DFT results

monoclinic Ni-Al compound Ni₃Al₅ (C2/m, no. 12) was studied in DFT (PBEsol), where its E_f equals -0.33 eV per atom.
half-Heusler DyPtBi was studied in DFT (PBEsol), where its E_f equals -0.97 eV per atom.
monoclinic AlGa₃Te₂Se₂ (Cm, no. 8) was studied in PET-OMat-S+D3(BJ) (machine-learned potential), where its E_f equals -0.42 eV per atom.
Within PET-MAD-S 1.6 (machine-learned potential), an atomically thin sheet of monoclinic MoTe₂ (molybdenum(IV) telluride) (P2₁/m, no. 11) (layer count 1) (remark: doubtful: it includes the strain energy of another functional's geometry) is found to have an E_f of -0.27 eV per atom.